Computed values

We ran ωB97M-V/SMD//B3LYP-D4 with no outer waters on [La(C2H3O2)2(H2O)5]⁺(aq) (distorted capped square antiprismatic, singlet, ligand bound by 4 carboxyl O; ligand, in any protonation state: acetate) and found that its partial charge on La from IAO population analysis is 1.67 e, its mean intrinsic atomic orbital charge per acetate ligand is -0.68 e, its average IAO charge per water ligand is 0.14 e and its maximum hydrogen IAO charge is 0.426 e.